Computed values

Formula & Space group & Method & Result \\
\hline
Mg2Sc & Cmcm & DFT-HSE06 & density of states within about 0.2 eV of the Fermi level 0.526 states/eV per atom \\
As4Ba2In2Sr & C2/m & DFT-PBEsol & bulk modulus 41 GPa \\